Q: What does WC give for hexagonal GaLaPd (P6̄m2, no. 187)?
A: The elastic constant C33 is 74.97 GPa, the elastic constant C44 is 25.34 GPa and the Voigt-Reuss-Hill Poisson ratio ν_VRH is 0.409.

Task: estimate the r²SCAN result for a thin (111)-oriented layer of Br₆Rb₂Zr (about 12 Å thick, orientation given in the ordered crystal's axes, with cesium in place of the outermost rubidium).
Answer: valence band maximum below the vacuum level 6.42 eV

Task: estimate the r²SCAN result for tetragonal AlMnSi (P4/nmm, no. 129).
Answer: magnetic moment 0.63 Bohr magnetons per atom

Q: What does r²SCAN+rVV10 give for tetragonal Br₄Cl₂PdRb₂ (I4/mmm, no. 139)?
A: The average volume per atom is 29.1 Å³/atom.